compound & system & functional & remark & result \\
\hline
ZB AlN containing hafnium dopants on 12.5% of cation sites and compensating cation vacancies at a site fraction of 4.17% & σ = 0, single SQS configuration, Al$_{40}$Hf$_6$N$_{48}$ & DFT (r2SCAN) & not checked against measurements & energy referenced to the wurtzite polymorph 90.4 meV per formula unit \\
amorphous SiO$_2$ with a methylated surface, used as a model of SiOCH, having 2.8 Si-CH$_3$ and 1.4 OH per square nanometer & reaction Ru(PhEt)(Et-chd) → Ru(PhEt)* + Et-chd (Ru(PhEt)(Et-chd) = (1-ethyl-1,4-cyclohexadiene)(ethylbenzene)ruthenium), at a gas pressure of 10 Pa, in a 1.45 nm² simulation cell & transition-state theory on ωB97M-V//r2SCAN+rVV10 & r2SCAN+rVV10 missed its lab check on sticking probabilities; a lower path may exist; an upper limit; from a constrained structure, not a true saddle; one patch of a glass that a learned potential made; other bonds change too; the final products' energy is unknown; the product isn't quite the equation's; the slab may have a lower form; with estimated vibrations & log10 of the net rate per site in s⁻¹ at 150 °C, ignoring competing reactions -12.4; log10 of the net rate per site in s⁻¹ at 250 °C, ignoring competing reactions -10.5; log10 of the net rate per site in s⁻¹ at 350 °C, ignoring competing reactions -9.2; log10 of the net rate per site in s⁻¹ at 450 °C, ignoring competing reactions -8.3 \\